When a surface N atom (bonded to 3 Ga, and to Hf of the adsorbate; 0.2 Å above the adsorbate-free surface's top heavy atom) beside the adsorbed product of the step Hf(NMe2)4 → Hf(NMe2)3* + NMe2* on bare GaN(10-10) (coverage 1.01 per nm²) is calculated with r²SCAN+rVV10 (remark: the product may have lower forms), the distance from N to its nearest bonded Ga neighbour is 2.01 Å, the longest N-Ga bond distance is 2.08 Å and the bond length between surface N and adsorbate Hf is 2.14 Å.